DD-PBE0 on HSE06 geometries predicts that Mo on C's site in C (Fd-3m) (charge 0, spin 1, about Td symmetry, nucleus: Mo with 12 C at 1.86 to 2.59 Å, part of the defect and with the most spin) has a net spin on the atom (in its Voronoi cell) of 1.452 electrons.
ωB97M-V/SMD//B3LYP-D4 gives the aqueous InCl₂(H₂O)-NHIn(OH)₂(H₂O) + OH⁻ reaction (In–N cleavage, InN cluster model) (hydrolytic pathway, 1 M etchant, 3 added explicit waters) (remark: this method missed its lab check; the metal has fewer neighbors than in many solids, so may react far more easily than its film; the metal may hold too few waters; ωB97M-V's barriers on metals are below measured ones; forms with a further bridge, which can be much lower, were left out) a Gibbs energy barrier at 25 °C (largest rise from the reactants or any minimum reached first) of 58.0 kJ/mol and a log10 of the Eyring rate per bond in s⁻¹ (25 °C, 1 mol/L of etchant) of 2.6.
ωB97X-D3(BJ) predicts that the metathesis reaction RuCl₄ + GeH₄ → RuHCl₃ + GeH₃Cl in the gas phase (remark: a ground state's spin is unsure) has a Ru-Cl distance (reacting bond in the first reactant) of 2.16 Å, a Ru-Cl Mayer bond order (reacting bond in the first reactant) of 1.10 and a Hirshfeld charge on the Ru in the first reactant of 0.51 e.
B3LYP-D4/C-PCM predicts that the first transition state in the aqueous cleavage of the Ge-O bond of GeH3-OH by OH⁻ (3 further explicit waters, etchant at 1 mol/L, associative path; at this point: Ge-O forms and H transfer) has a Ge-O distance (bond to the leaving group) of 1.881 Å, a magnitude of the imaginary frequency of 678 cm-1, a Ge-O distance (forming bond) of 2.511 Å and an angle between the forming bond and the bond to the leaving group of 178 degrees.
HSE06 on r²SCAN geometries gives a Ga atom (bonded to 5 O; 2.66 Å from the defect) at interstitial H (charge -1; as a hydroxyl; nearest metals Ga at 2.4 Å, In at 2.4 Å, Ga at 2.5 Å, Zn at 2.6 Å and Ga at 2.7 Å) in amorphous In-Ga-Zn-O (In:Ga:Zn = 1:4:1) (remark: such values missed their lab check; a learned potential made the glass; metals trap two of the electrons, and in HSE06 such forms are almost never as stable as charge +1) a quadrupole coupling C_Q of ⁷¹Ga of -13.4 MHz.
PBEsol on HSE06 geometries predicts that the point defect Ni_Si in zinc-blende SiGe (an ordered alloy, charge +1, spin 1/2, about C3v symmetry, nucleus: Ni with 4 Ge at 2.31 to 2.35 Å, part of the defect and with the most spin) (remark: sensitive to the k-mesh) has a net spin on the atom (in its Voronoi cell) of 0.301 electrons.
RPBE//r²SCAN+rVV10 predicts that the reaction Ga(C2H5)2* + F* + Zn(C2H5)2(g) → Ga(C2H5)3* + ZnF(C2H5)(g) at the added Ga atom (originally bonded to 6 F) on (011̄2) surface of GaF₃ with one extra GaF₃ unit (surface area of 2.01 nm² per cell) (remark: not checked against measurements; a state may be metastable) has a reaction energy of the ligand's uptake of 0.84 eV.
RPBE predicts that cubic nickel silicide (Ni₃Si) (Pm3̄m, cubic) (L1_2 structure, uniaxial tension along [100], all other stress components relaxed) (remark: past the first instability in r2SCAN) has a true tensile stress (at 5% tensile strain) of 10.2 GPa, a true tensile stress (at 7.5% tensile strain) of 15.1 GPa, a true tensile stress (at 10% tensile strain) of 19.8 GPa, a true tensile stress (at 12.5% tensile strain) of 23.9 GPa, a true tensile stress (at 15% tensile strain) of 27.4 GPa and a true tensile stress (at 17.5% tensile strain) of 30.1 GPa.
LAK on r²SCAN geometries gives a Ga atom (bonded to 4 O; 3.67 Å from the defect) at an O vacancy holding two H (charge 0; as two H on metals; the missing O was bonded to 2 Ga and 1 Zn; nearest metals Ga at 1.7 Å, Ga at 2.9 Å, Ga at 3.1 Å, Zn at 3.6 Å and Ga at 3.7 Å) in amorphous Ga-Zn oxide (Ga:Zn = 1:1) (remark: such values missed their lab check; a learned potential made the glass; includes a lasting rearrangement of the glass) a quadrupole coupling C_Q of ⁷¹Ga of -8.8 MHz.
r²SCAN+rVV10 on rescaled rev-vdW-DF2 geometries predicts that antisite ruthenium on the aluminum sublattice of RuAl at 2.1 Å depth from the Al/Ru-terminated (110) surface (remark: the same calculation in rev-vdW-DF2 missed its lab check on pure metals; the slab may have a lower magnetic state; magnetic, but relaxed without spin; reference state: magnetic, but relaxed without spin) has a segregation energy (from the like site 4.2 Å deep, negative if this site is favored) of 0.03 eV.
hybrid DFT (HSE06) gives a nearest-neighbor B_Si–Cᵢ pair in 4H-SiC (global-minimum configuration found for each charge state) (remark: not checked against measurements) a change in formation energy at a hydrostatic volume change of -1.5% (charge -1, Fermi level at the valence band top) of 42 meV, a change in formation energy at a hydrostatic volume change of +1.5% (charge -1, Fermi level at the valence band top) of -43 meV, a change in formation energy at -2% biaxial strain in the (001) plane (charge -1, Fermi level at the valence band top) of -107 meV, a change in formation energy at +2% biaxial strain in the (001) plane (charge -1, Fermi level at the valence band top) of -150 meV, a change in formation energy at -1% strain under uniaxial stress along [100] in the most favourable orientation (charge -1, Fermi level at the valence band top) of -200 meV and a change in formation energy at +1% strain under uniaxial stress along [100] in the most favourable orientation (charge -1, Fermi level at the valence band top) of -113 meV.
dielectric-dependent range-separated hybrid r²SCAN gives intralayer Mo interstitial in free-standing monolayer 2H-WS₂ (remark: the same atoms are lower as another defect; such values missed their lab check) a transition level above valence band (+1/0) of 0.56 eV, a transition level below conduction band (+1/0) of 2.37 eV, a transition level relative to the vacuum level (+1/0) of -5.88 eV, a transition level above valence band (0/-1) of 2.62 eV, a transition level below conduction band (0/-1) of 0.31 eV and a transition level relative to the vacuum level (0/-1) of -3.81 eV.
hybrid DFT (HSE06) predicts that a nearest-neighbor V_Zn–Hᵢ pair in zincite (ZnO) (μ_tot(q = +1) = 2 μB, μ_tot(q = 0) = 1 μB) (remark: such values missed their lab check) has an effective phonon energy (charge +1, along the +1/0 configuration coordinate) of 22 meV, a relaxation energy (charge 0, from the geometry of charge +1) of 0.76 eV, a Huang Rhys factor (charge 0, from the geometry of charge +1) of 24 and an effective phonon energy (charge 0, along the +1/0 configuration coordinate) of 26 meV.
PBE0-D3(BJ)/SMD//B3LYP-D4 predicts that Ge–Ge bond cleavage by water in the Ge cluster model GeH₂(GeH₃)-GeH₃ in the aqueous phase (direct mechanism in pure water, no adduct, 6 extra explicit H2O) (remark: this method missed its lab check; rough, as its top isn't a saddle; ωB97M-V's barriers for Ge and SiGe are far above those from measured etch rates) has a Gibbs energy barrier at 25 °C (largest rise from the reactants or any minimum reached first) of 161.5 kJ/mol and a log10 of the Eyring rate per bond in s⁻¹ (25 °C, in pure water) of -15.5.
ωB97M-V without VV10//ωB97X-D3(BJ) predicts that gaseous Cr(CO)5(CNMe) (name: pentacarbonyl(methyl isocyanide)chromium) has a dipole moment of 5.99 D.
DFT (r2SCAN) predicts that an O atom (bonded to 2 In and 2 Zn; 3.62 Å from the defect) at interstitial H (charge +1; as a hydroxyl; nearest metals Zn at 2.5 Å, Zn at 2.5 Å, Zn at 2.5 Å, Zn at 2.6 Å and Zn at 2.8 Å) in amorphous In-Ga-Zn-O (In:Ga:Zn = 5:1:6) (remark: such values missed their lab check; a learned potential made the glass; includes a lasting rearrangement of the glass) has a quadrupole coupling C_Q of ¹⁷O of 4.60 MHz and a field-gradient asymmetry η of 0.47.
harmonic transition-state theory on r²SCAN+rVV10//rev-vdW-DF2 gives SiHCl₃* dissociation to SiCl₃* and H* on the Ni/Si-terminated NiSi(111) surface at a preadsorbed CO coverage of 8.6 nm⁻² (in-plane cell area 1.16 nm²) (remark: the same calculation in rev-vdW-DF2 missed its lab check on clean surfaces' barriers; the surface itself rearranges; may be too fast, as any rise to the separated fragments isn't counted) a log10 of the forward rate constant in s⁻¹ (200 °C) of -8.9, a log10 of the forward rate constant in s⁻¹ (300 °C) of -5.4, a log10 of the forward rate constant in s⁻¹ (400 °C) of -2.9 and a log10 of the reaction probability per collision from the gas (300 °C, if the layer doesn't block it) of -18.2.
RPBE on r²SCAN geometries gives dissolved Zn in hexagonal niobium nitride (NbN) (P6̄m2, hexagonal) (Δμi ≤ 0 and vacancy E_f ≥ 0 as the only bounds on the rich limits, no limits from other compounds) (remark: the same calculation in r2SCAN missed its lab check) an equilibrium activation energy of diffusion by Nb vacancies, from its most stable site (Nb-rich) of 4.80 eV, an equilibrium activation energy of diffusion by N vacancies, from its most stable site (Nb-rich) of 6.02 eV, an equilibrium activation energy of diffusion by Nb vacancies, from its most stable site (N-rich) of 2.89 eV and an equilibrium activation energy of diffusion by N vacancies, from its most stable site (N-rich) of 11.75 eV.
binary-encounter-Bethe (BEB) theory on G0W0 levels//ωB97X-D3(BJ) gives gaseous BF(NH3) (name: amminefluoroboron) (remark: not checked against measurements) a total electron-impact ionization cross section at 70 eV of 6.30 Å², a total electron-impact ionization cross section at 100 eV of 6.27 Å², a total electron-impact ionization cross section at 200 eV of 5.18 Å², a total electron-impact ionization cross section at 500 eV of 3.15 Å² and a total electron-impact ionization cross section at 1000 eV of 1.94 Å².
r²SCAN on HSE06 geometries gives Zn on B's site in zinc-blende BN (charge +1, spin 1, about C3v symmetry) a net spin on all the B atoms of -0.03 electrons, a net spin on all the N atoms of 1.89 electrons and a net spin on all the Zn atoms of 0.14 electrons.
rev-vdW-DF2 gives NbF₅* → NbF₄* + F* on the Si-terminated NbSi₂(101̄2) surface with 6.5 CH₃/nm² preadsorbed (in-plane cell area 1.53 nm²) (remark: this method missed its lab check on clean surfaces' barriers; the surface itself rearranges; the layer rearranges into a higher form than its reference, and a lower one may exist; may include a further rebuilding of the surface; only an estimate, as no saddle converged; it binds differently on the clean surface) an energy of the transition state less that on the clean surface, both relative to the gas of 1.31 eV.
LAK on r²SCAN geometries gives an In atom (bonded to 6 O; 3.98 Å from the defect) at an O vacancy with one H 3.6 Å away (charge -1; as H on metal; the missing O was bonded to 1 Ga and 3 Zn; the metals nearest to the vacant site are Zn at 1.2 Å, Ga at 1.6 Å, Zn at 2.4 Å, Ga at 3.0 Å and Ga at 3.5 Å) in amorphous In-Ga-Zn-O (In:Ga:Zn = 1:3:2) (remark: such values missed their lab check, which had only other elements; a learned potential made the glass; metals trap two of the electrons, and in HSE06 such forms are almost never as stable as charge +1) a quadrupole coupling C_Q of ¹¹⁵In of -340 MHz.
rev-vdW-DF2 gives the inward-diffusion transition state of H at the stepped Rh(211) surface (the least strongly bound of 9.9 H/nm² adsorbed atoms (7 per cell), the others staying on the surface, on the path between its preferred site in the top 2.15 Å and its preferred site 2.15 to 4.3 Å below the surface) a vibrational frequency of H in the fixed host (lower of two modes across the path) of 1534 cm⁻¹ and a vibrational frequency of H in the fixed host (higher of two modes across the path) of 1569 cm⁻¹.
ωB97M-V//ωB97X-D3(BJ) predicts that the gas-phase dissociative ionization e⁻ + NbCl5(NCMe) → NbCl5⁺ + MeCN + 2 e⁻ (NCMe: acetonitrile) (remark: not checked against measurements) has a thermochemical threshold energy at 0 K of 10.94 eV.
HSE06 ΔSCF on r²SCAN geometries predicts that a Ga atom (with a share of the trapped electrons; neighbours O at 1.89, 1.94 and 1.95 Å; nearest metal In at 2.81 Å; 1.81 Å from the defect) at an O vacancy with one H 3.9 Å away (charge -1; as H on metal; the missing O was bonded to 1 In, 2 Ga and 1 Zn; the metals nearest to the vacant site are Ga at 1.8 Å, In at 2.0 Å, In at 2.2 Å, Zn at 2.5 Å and In at 3.2 Å) in amorphous In-Ga-Zn-O (In:Ga:Zn = 1:2:1) (remark: not checked against measurements; a learned potential made the glass; the structure isn't a minimum in HSE06; metals trap two of the electrons, and in HSE06 such forms are almost never as stable as charge +1; without the cell's charged background, about 0.2 eV higher per unit of positive charge) has a core-level Ga 2p binding-energy shift (relative to its element's mean in the defect-free film) of -0.87 eV.
ωB97M-V/C-PCM//B3LYP-D4 gives the aqueous-phase reaction of F⁻ with Si(OH)₃-SiH₂SiH₃ (Si cluster model) that breaks the Si-Si bond (3 extra explicit H2O, [etchant] = 1 M, associative pathway) (remark: this method missed its lab check) a Gibbs energy barrier at 25 °C (largest rise from the reactants or any minimum reached first) of 37.5 kJ/mol and a log10 of the Eyring rate per bond in s⁻¹ (25 °C, 1 mol/L of etchant) of 6.2.
r²SCAN+rVV10 predicts that the reaction AsH3(g) → AsH2* + H* (dissociative adsorption) at two top atoms that face each other across a trough (bare Si and bare Si) on otherwise H-saturated Si(110) (A = 1.25 nm² per surface cell) (remark: not checked against measurements) has an adsorption energy before reaction (negative if bound) of -0.23 eV and a reaction energy (from the separated reactants to the product) of -2.64 eV.
DFT (PBEsol) gives Al on Zr's site at the prismatic ⟨a⟩ edge dislocation in Zr (P63/mmc) (Burgers vector 1/3⟨11-20⟩, line along [0001], glide plane (1-100), one defect per 10.2 Å of line) (remark: the same calculation in r2SCAN missed its lab check in other metals) a binding energy to the dislocation (positive if they attract) of 0.24 eV.
rev-vdW-DF2 gives Nb_2 on hydroxylated m-HfO₂(1̄11) (2.3 terminal and 2.3 bridging OH groups per nm²) (lowest-energy structure found, unreacted with the surface) (remark: the same calculation in r2SCAN+rVV10 missed its lab check; rests on an intact structure that is metastable against reacting with the surface) a binding energy per atom against isolated adatoms (positive if bound) of 1.33 eV, an energy to detach one atom as an isolated adatom of 2.67 eV and an energy per atom relative to the bulk metal of 3.02 eV.
LAK on r²SCAN geometries gives an In atom (neighbours O at 2.08, 2.19, 2.22, 2.23, 2.25 and 2.61 Å; nearest metal Ga at 3.09 Å; 3.42 Å from the defect) at an O vacancy with one H 2.7 Å away (charge 0; as H on metal; the missing O was bonded to 2 In and 2 Ga; the metals nearest to the vacant site are In at 1.9 Å, Ga at 2.1 Å, In at 2.2 Å, Ga at 2.5 Å and Ga at 3.6 Å) in amorphous indium-gallium oxide (2:1 In:Ga) (remark: not checked against measurements; a learned potential made the glass; the isotropic part lacks core polarization; this form is never the stable one in HSE06) an isotropic ¹¹⁵In hyperfine coupling of 52.7 MHz, a principal ¹¹⁵In hyperfine value (smallest in size) of 50.8 MHz, a principal ¹¹⁵In hyperfine value (middle in size) of 51.0 MHz and a principal ¹¹⁵In hyperfine value (largest in size) of 56.4 MHz.
RPBE//rev-vdW-DF2 predicts that the splitting of surface-bound Ti(CH₃)Cl into surface-bound Ti(CH₃) and one chlorine adatom on the silicon/titanium-terminated (131) face of C54 TiSi₂ (a-axis shortest, c-axis longest) (remark: this method puts whole depositions too far uphill) has a reaction energy (each species adsorbed separately) of 0.96 eV.
DFT (r2SCAN) gives an In atom (bonded to 5 O; to 6 O without the defect; 3.23 Å from the defect) at interstitial H (charge +1; as a hydroxyl; nearest metals In at 2.6 Å, In at 2.7 Å, In at 2.8 Å, Zn at 3.0 Å and In at 3.1 Å) in amorphous indium-zinc oxide (1:1 In:Zn) (remark: not checked against measurements; a learned potential made the glass; without the cell's charged background, about 0.2 eV higher per unit of positive charge; with the core hole its sign may differ) an initial-state In 1s binding-energy shift (relative to its element's mean in the defect-free film) of 0.24 eV and an initial-state In 1s binding-energy shift (relative to the same atom without the defect) of 0.22 eV.